With PBEsol on HSE06 geometries, we obtain for Ca on Al's site next to Y on Al's site in wurtzite AlN (P63mc) (charge +1, spin 1, about Cs symmetry, nucleus: Ca with 5 N at 2.19 to 2.69 Å, part of the defect, 2.21 Å from the atom with the most spin) (remark: the isotropic part lacks core polarization) an a_iso for calcium-43 of 1.47 MHz and an anisotropic ⁴³Ca hyperfine constant b (A∥ = a + 2b) of -3.45 MHz.